Formula; Space group; Case; Functional; Remark; Result; measured
monoclinic ZrY5Sb6; C2/m, #12; (010) surface, 12.8 Å film; rev-vdW-DF2; -; density of states within about 0.2 eV of the Fermi level 0.360 states/eV per atom; -
tetragonal AuPtTi; I4mm, #107; (110) surface, 4.7 Å film; HSE06; -; calculated band gap 0.00 eV; -
tetragonal MnLiCsTe2; I-4m2, #119; Cr incorporated on the Mn sublattice, 1 in 5; PBEsol; not the ground state; substitution energy 0.78 eV; -
VPt7; I4/mmm; (100) surface, 7.8 Å film; r2SCAN; -; "density of states within about 0.2 eV of the Fermi level 0.981 states/eV per atom; spin polarisation near the Fermi level 13.49 %; largest spin moment on one atom 1.731 μB"; -
cubic KCsSiH6; F-43m, #216; (110) surface, 8.6 Å film; HISS+SOC; -; calculated band gap 3.53 eV; -
FeSi-type AlPt; -; Cu incorporated on the Pt sublattice, 1 in 16; PBEsol; -; density of states within about 0.4 eV of the Fermi level 0.128 states/eV per atom; -
NbFe2Pd9; P4/mmm; neutral B interstitial, 48-atom cell; PBEsol; not the ground state; "density of states within about 0.4 eV of the Fermi level 0.820 states/eV per atom; spin polarisation near the Fermi level -47.04 %; net spin moment of the cell 34.17 μB; largest spin moment on one atom 3.410 μB"; -
C15 Co2Nb; -; Hf incorporated on the Nb sublattice, 1 in 8; r2SCAN; doubtful: the cells may be in different spin or electronic states, so their differences needn't come from the stated change; "density of states within about 0.4 eV of the Fermi level 1.034 states/eV per atom; net spin moment of the cell 24.87 μB"; -
monoclinic RuTa5; C2/m, #12; -; OFR2; -; density of states within about 0.2 eV of the Fermi level 0.706 states/eV per atom; -
rhombohedral Al2GaSc2N5; R-3m, #166; Sn incorporated on the Ga sublattice, 1 in 4; PBEsol; -; "calculated widest gap near the Fermi level 1.213 eV; calculated gap between filled and empty levels 0.000 eV"; -
tetragonal Al7P2As5; I-4m2, #119; neutral Al-on-As antisite (site 2 of 3), 70-atom cell; HSE06; -; "calculated widest gap near the Fermi level 0.878 eV; calculated gap between filled and empty levels 0.878 eV; net spin moment of the cell 2 μB; largest spin moment on one atom 0.365 μB"; -
tetragonal Zn4Pt5Fe; P4/mmm, #123; (110) surface, 7.9 Å film; r2SCAN; -; work function 4.76 eV; -
rhombohedral Pb4Sr4S4TeSe3; R3m, #160; -; AM05; -; calculated band gap 1.58 eV; -
TaAs2; I4/mmm; -; PET-OMat-S (machine-learned potential); -; "shear modulus (Hill average) 81.25 GPa; Young's modulus (Hill average) 200.3 GPa; elastic constant C11 243.0 GPa; elastic constant C12 70.74 GPa; elastic constant C13 76.52 GPa; elastic constant C33 195.1 GPa"; -
tetragonal sodium tetrathiotantalate; I-42m, #121; (100) surface, 9.2 Å film; HISS; doubtful: it includes the strain energy of another functional's geometry; surface energy 0.41 J/m²; -
tetragonal SnIn4Mg4; I4/mmm, #139; (001) surface, 4.4 Å film; HSE06; doubtful: it includes the strain energy of another functional's geometry; surface energy 0.57 J/m²; -
chalcopyrite copper aluminum ditelluride; -; Cr incorporated on the Cu sublattice, 1 in 8; PBEsol; -; substitution energy 1.39 eV; -
CuMnBiSe3; P21/m; (010) surface, 7.8 Å film; r2SCAN; not the ground state; "mean distance to the nearest neighbour 2.505 Å; distance between the film's outermost nuclei 7.334 Å; shortest distance between two atoms 2.321 Å"; -
orthorhombic sodium triniobate; Pmmn, #59; Cl incorporated on the O sublattice (site 4 of 5), 1 in 32; HSE06; -; "calculated widest gap near the Fermi level 3.632 eV; calculated gap between filled and empty levels 0.000 eV"; -
YB4; P4/mbm; -; PBEsol; -; formation energy -0.63 eV per atom; formation enthalpy -261.7 kJ/mol (UB4 type, 298 K, reaction calorimetry with Pt)
orthorhombic Ru5Mo2W; Fmm2, #42; -; r2SCAN; -; volume 14.3 Å³ per atom; -
rock-salt hafnium carbide; -; Ru incorporated on the Hf sublattice, 1 in 16; r2SCAN; -; density of states within about 0.4 eV of the Fermi level 0.279 states/eV per atom; -
orthorhombic Pt4HfScSi2; Amm2, #38; -; rMS-RPBEl; -; density of states within about 0.4 eV of the Fermi level 0.321 states/eV per atom; -
Ge11Si5; P1; As substituting for Ge (site 1 of 11), 1 in 44; r2SCAN; doubtful; substitution energy 0.63 eV; -